{"compound": "pair of neutral Fe and Sb atoms in vacuum", "system": "energies in the center-of-mass system, collision at zero impact parameter, lowest state found", "method": "scalar-relativistic r²SCAN", "remark": "not checked against measurements", "closest-approach distance at 1 eV [Å]": 1.890, "closest-approach distance at 3 eV [Å]": 1.794, "closest-approach distance at 10 eV [Å]": 1.605, "closest-approach distance at 30 eV [Å]": 1.379, "closest-approach distance at 100 eV [Å]": 1.106, "closest-approach distance at 300 eV [Å]": 0.858}
{"compound": "an isolated pair of neutral Ar and As atoms", "system": "lowest electronic state found, head-on collision, by centre-of-mass energy", "method": "scalar-relativistic MP2", "remark": "not checked against measurements", "closest-approach distance at 1 eV [Å]": 2.525, "closest-approach distance at 3 eV [Å]": 2.075, "closest-approach distance at 10 eV [Å]": 1.616, "closest-approach distance at 30 eV [Å]": 1.323, "closest-approach distance at 100 eV [Å]": 1.023, "closest-approach distance at 300 eV [Å]": 0.751}
{"compound": "an isolated pair of neutral Ni and Y atoms", "system": "lowest electronic state found, head-on collision, by centre-of-mass energy", "method": "scalar-relativistic PBE0", "remark": "not checked against measurements", "closest-approach distance at 1 eV [Å]": 1.669, "closest-approach distance at 3 eV [Å]": 1.585, "closest-approach distance at 10 eV [Å]": 1.428, "closest-approach distance at 30 eV [Å]": 1.239, "closest-approach distance at 100 eV [Å]": 1.005, "closest-approach distance at 300 eV [Å]": 0.799}
{"compound": "pair of neutral Ga and Mo atoms in vacuum", "system": "energies in the center-of-mass system, collision at zero impact parameter, lowest state found", "method": "scalar-relativistic MP2", "remark": "not checked against measurements", "closest-approach distance at 1000 eV [Å]": 0.613}